{"compound": "bare α-quartz SiO2(0001), dangling bonds closed as Si–O–Si bridges", "system": "etch step (*O)SiF3 + HF(g) → *OH + SiF4(g) (HF breaking the last Si-O back bond; once the site has reacted with 3 HF), 1.44 nm² surface cell", "method": "HSE06-D3(BJ)//r2SCAN+rVV10", "remark": "one edge is a state of the slab's back", "computed gap of the thin slab with its surface states (before the step) [eV]": 7.43, "highest occupied level of the slab (before the step, relative to vacuum) [eV]": -9.52, "lowest unoccupied level of the slab (before the step, relative to vacuum) [eV]": -2.09, "computed gap of the thin slab with its surface states (at the transition state) [eV]": 7.41, "computed gap of the thin slab with its surface states (after the step, with any gaseous product gone) [eV]": 7.26, "highest occupied level of the slab (after the step, with any gaseous product gone, relative to vacuum) [eV]": -9.16}